Calculated properties

RPBE on rescaled rev-vdW-DF2 geometries gives a layer of atomic N on the Ru(0001) surface (10.5 N atoms per nm²) (remark: the same calculation in rev-vdW-DF2 missed its lab check on pure metals; metastable, as a structure with two adatoms bonded lies lower) a mean adsorption energy per N atom (N taken from gaseous NH3 minus 3/2 H2, negative if exothermic) of 0.84 eV.
LAK + defect scattering theory gives interstitial P in W [Im-3m] (remark: spin-orbit coupling would change it) a dρ_0/dc (c → 0) of 19.0 μΩ cm per at.%.
optB88-vdW//rev-vdW-DF2 predicts that AlH(N(CH3)2)2 adsorbed on Al-terminated θ-CuAl2(001) (remark: the same calculation in rev-vdW-DF2 missed its lab check) has an energy of adsorption (negative = exothermic) of -2.74 eV and a formation energy ΔEf with respect to solid aluminum and gaseous CH₄, NH₃ and H₂ of 0.64 eV.
PBEsol ΔSCF on r2SCAN+rVV10 geometries gives a C atom (bonded to H, 2 C and Co; one of 5 alike) of intact adsorbed CoCp2 on bare Mo(110) slab (adsorbate coverage of 0.89 per nm²) (remark: its lab check passed, but had no case like this; partly dissociated, with a bond stretched by over 18%) a C 1s core-level binding energy (CLBE, Fermi-level reference, aligned to one measured peak) of 284.45 eV.